Simulation summary

PBE+D3(BJ) run on BiOI (space group Pnma) finished: directionally averaged hole effective mass (harmonic mean) = 0.790 m₀
PBE run on yttrium chloride Y2Cl3 (space group C2/m), +1.2% (001) biaxial strain (remark: doubtful) finished: directionally averaged hole effective mass (harmonic mean) = 3.485 m₀
AM05 run on Al2ScN3 (space group P3m1), +4.5% uniaxial strain along [1-100], other dimensions held finished: directionally averaged hole effective mass (harmonic mean) = 2.689 m₀
LDA run on LuAgH2F2 (space group R3m) finished: directionally averaged hole effective mass (harmonic mean) = 0.498 m₀
r2SCAN run on barium zirconium titanium oxide Ba3ZrTi2O9 (space group Amm2), -1% (001) biaxial strain (remark: doubtful: the result may have an error that comes from the set-up or the analysis) finished: directionally averaged hole effective mass (harmonic mean) = 1.371 m₀
PBE+D3(BJ) run on MoSeS (space group P-6m2), (0001) in-plane biaxial strain of +1.5%, no out-of-plane cell relaxation finished: directionally averaged hole effective mass (harmonic mean) = 0.796 m₀, energy difference ΔE with respect to the unstrained lattice = 6.018 meV/atom, average in-plane normal stress (+ tensile, − compressive) = 3.596 GPa
LDA run on magnesium cadmium zinc oxide MgCdZn2O4 (space group Pmm2), -1% (100) biaxial strain (remark: doubtful) finished: directionally averaged hole effective mass (harmonic mean) = 0.598 m₀
LDA run on ordered Hg0.5Zn0.5S (space group P6_3mc) finished: directionally averaged hole effective mass (harmonic mean) = 0.194 m₀, GH = 21.49 GPa, Young's modulus (Voigt–Reuss–Hill average) = 58.49 GPa, single-crystal elastic constant C11 = 95.33 GPa, single-crystal elastic constant C12 = 54.56 GPa
PBE run on Al2GaP2As (space group Imm2) finished: directionally averaged hole effective mass (harmonic mean) = 0.257 m₀
PBEsol run on sodium gallium sulfide NaGaS2 (space group I4/mcm) finished: directionally averaged hole effective mass (harmonic mean) = 0.728 m₀, GH = 18.36 GPa, Young's modulus (Voigt–Reuss–Hill average) = 47.12 GPa, single-crystal elastic constant C11 = 49.63 GPa, single-crystal elastic constant C12 = 31.65 GPa
mBJ run on SnGeO4 (space group Pmn21), -1% uniaxial strain along [100] finished: directionally averaged hole effective mass (harmonic mean) = 1.841 m₀
PBEsol run on 15R-SiC, -1.5% (0001) biaxial strain finished: directionally averaged hole effective mass (harmonic mean) = 0.722 m₀ [observed: unstrained SiC (phase not stated): hole mass = 1 m_e (mean value)]